PBEsol gives NiSi2Ti (space group P4/mmm, no. 123) (+2% biaxial strain in the (001) plane) an out-of-plane strain normal to (001) of -1.707 %.
PBE gives Ruddlesden-Popper Mo2O7Sr3 (space group I4/mmm, no. 139) (+2% biaxial strain in the (001) plane) an out-of-plane strain normal to (001) of -1.381 %.
PBE gives ordered InSb0.6As0.4 (space group I-4m2, no. 119) (-0.75% biaxial strain in the (001) plane) an out-of-plane strain normal to (001) of 0.784 %.
PBE predicts that NbO6Sr2Ti (space group P4/mmm, no. 123) (+3% biaxial strain in the (001) plane) has an out-of-plane strain normal to (001) of -1.570 %.
PBE predicts that BaCuFeO5Y (space group P4mm, no. 99) (-1.5% biaxial strain in the (001) plane) (remark: doubtful) has an out-of-plane strain normal to (001) of 2.037 %.
PBEsol predicts that Cs2PdI6 (space group I4/mmm) (-0.5% biaxial strain in the (001) plane) has an out-of-plane strain normal to (001) of 0.117 %.
PBEsol gives ordered CdS0.2Se0.8 (space group R3m, no. 160) (+1% biaxial strain in the (001) plane) an out-of-plane strain normal to (001) of -0.889 %.
r2SCAN predicts that MgCr2O4 (space group I41/amd) (+1% biaxial strain in the (001) plane) has an out-of-plane strain normal to (001) of -1.331 %.